* Ca2CuO2Br2, sheet, +2.4% biaxial strain in its plane: r²SCAN (remark: without LO-TO splitting) highest Γ-point phonon frequency 543 cm^-1
* Si7 Sn1 (I-42m, tetragonal): r2SCAN+rVV10 second-order elastic constant C13 59.19 GPa, second-order elastic constant C33 149.9 GPa, second-order elastic constant C44 72.59 GPa, ν_H 0.225, empirically estimated Vickers hardness 9.113 GPa, longitudinal wave speed c_L in a polycrystal 7.483 km s⁻¹
* N2 Sc1 Y1 (P4/mmm, tetragonal): r²SCAN bulk elastic modulus 186 GPa
* HfWO4 (P21): TPSS (remark: doubtful: it includes the strain energy of another functional's geometry) ΔH_f -2.54 eV/atom
* Mo1 Se1 Te1 (R3m, rhombohedral), (0001)-plane biaxial strain: +1%: PBE+D3(BJ) unit-cell parameter a 3.422 Å, c-axis lattice parameter 19.46 Å, density 7.635 g/cm3, average nearest-neighbour interatomic distance 2.600 Å, shortest center-to-vertex distance in the Se coordination polyhedron 2.544 Å, maximum distance from Se to its first-shell neighbors 2.544 Å
* rock-salt MoN: GGA-PBE near-Fermi-level density of states (DOS, window half-width ≈ 0.2 eV) 0.859 states/eV per atom, mean Fermi velocity ⟨v_F⟩ 5.914 10⁵ m/s
* Al1 Ga2 Sb3 (I-4m2, tetragonal), (001)-plane biaxial strain: -3%: HSE06@PBE computed direct gap E_g,dir 1.255 eV
* Ga1 Os2 P1 (P21, monoclinic): MACE-MPA-0 (machine-learned potential) volume per atom 14.2 Å³/atom
* Mo1 Se4 W1, atomically thin sheet: r²SCAN unit-cell parameter a 3.319 Å, b-axis length 5.749 Å, average nearest-neighbour interatomic distance 2.532 Å, thickness d from the bottommost to the topmost atom 3.320 Å, shortest center-to-vertex distance in the Mo coordination polyhedron 2.533 Å, maximum distance from Mo to its first-shell neighbors 2.539 Å
* In1 Pb1 (Pm-3m, cubic): PBEsol+SOC near-Fermi-level density of states (DOS, window half-width ≈ 0.2 eV) 0.471 states/eV per atom, mean Fermi velocity ⟨v_F⟩ 12.16 10⁵ m/s
* Ga1 In3 S1 Se3, atomically thin sheet: MS2 (remark: doubtful) ionization energy 6.14 eV
* W6Ag (Fmmm), -1.6% biaxial strain in the (100) plane: GGA-PBEsol volume per atom 15.6 Å³/atom
* In1 N4 Sc3 (R-3m, rhombohedral), (0001)-plane biaxial strain: -2%: GGA-PBEsol volume per atom 11.2 Å³/atom
* cubic LaAlO3 (Pm-3m, cubic), (001)-plane biaxial strain: +0.8%: GGA-PBE m_e* 0.57 m₀
* Ge1 O3 Ti1 (Amm2, orthorhombic), 16 GPa: PBEsol+U computed direct gap E_g,dir 2.772 eV
* O13 Pb4 Sb2 Zr2 (Imm2, orthorhombic), 9 GPa: HSE06@PBE computed direct gap E_g,dir 3.452 eV